Calculated properties

| Crystal | Space group | System | Theory | Result |
|---|---|---|---|---|
| Nb₂RhCo₂ intermetallic | P4/mbm | - | GGA-PBEsol | minimum optical phonon frequency ω_min at the Γ point (imaginary modes negative) 108.0 cm⁻¹ |
| RhSn₂ intermetallic | I4/mcm | Pd substituting for Rh, 1 in 8 | HSE06 | near-Fermi-level density of states (DOS, window half-width ≈ 0.4 eV) 0.294 states/eV per atom |
| MgY₂CoO₆ (magnesium yttrium cobalt oxide) | R-3 | (11-20) surface plane, 10.8 Å film | GGA-PBEsol | near-Fermi-level density of states (DOS, window half-width ≈ 0.2 eV) 0.482 states/eV per atom; spin polarisation near the Fermi level -94.13 %; maximum site-projected spin moment 1.901 Bohr magnetons |
| RbKAuAs (rubidium potassium gold arsenide) | Ama2 | - | N12 | calculated largest energy gap near the Fermi level 1.093 eV; calculated HOMO-LUMO gap 1.093 eV |